DFT results

Bi$_3$SbS$_6$ [#36] / PET-MAD-S 1.6 (machine-learned potential) / lowest zone-center optical phonon frequency (negative if imaginary): -26.02 cm^-1